First-principles data

Ba₃GeO₄ [Pmn2₁] was studied in r2SCAN meta-GGA, where its upper bound on the polarization switching barrier equals 61.6 meV per atom, its upper bound to the double-well depth of the polar distortion equals 61.6 meV per atom, its upper bound on the theoretical polarization switching field equals 48.8 MV/cm and its energy of the nonpolar reference structure relative to the polar phase equals 61.6 meV per atom.